Q: What does PBE+D3(BJ) give for MgSnO2 (space group Imma) (at 8 GPa)?
A: The calculated minimum vertical band gap is 0.832 eV.

Task: estimate the PET-OMAD-S (machine-learned potential) result for ordered YSc0.5In0.5N2 (space group Cm) ((001) plane strained biaxially by +2%).
Answer: strain energy 9.622 meV atom⁻¹ and average of the two in-plane principal stresses (tension taken as positive) 5.548 GPa

Task: estimate the GFN1-xTB (tight binding) result for 3R-MoS2 (space group R3m) (+2% uniaxial strain along [0001]) (remark: doubtful: it relaxed to a cell whose proportions differ from the given one's by over 8%).
Answer: strain energy 1.449 meV atom⁻¹ and axial stress under uniaxial loading (tensile positive) 1.226 GPa

Q: What does PET-OMAD-S (machine-learned potential) give for ordered PbS0.25Se0.25Te0.5 (space group R3m)?
A: The E_f is -0.3 eV/atom.